First-principles data

formula & symmetry & case & theory & remark & ⁸⁹Y isotropic hyperfine coupling constant [MHz] & axial component b of the ⁸⁹Y hyperfine tensor (where A∥ = a + 2b) [MHz] \\
\hline
cubic yttrium oxide & Ia-3, #206 & substitutional Ge on the Y site next to substitutional F on the O site (GeY–FO), charge -1, spin 1/2, on the Y site with 6 O at a mean 2.28 Å, about C1 symmetry, nucleus: Y with 1 F at 2.22 Å and 5 O at 2.23 to 2.34 Å, 3.48 Å from the atom with the most spin & PBEsol on HSE06 geometries & the isotropic part lacks core polarization & -11.2 & -1.74 \\
polar orthorhombic hafnium oxide & Pca2_1, #29 & O vacancy next to substitutional Y on the Hf site (VO–YHf), charge 0, spin 1/2, on the O site with 3 Hf at a mean 2.10 Å, about C1 symmetry, nucleus: Y with 7 O at 2.21 to 3.01 Å, part of the defect, 3.79 Å from the atom with the most spin & PBEsol on HSE06 geometries & hardly checked against measurements for such a metal; the electron may be partly the host's own; the isotropic part lacks core polarization & -74.5 & -6.14 \\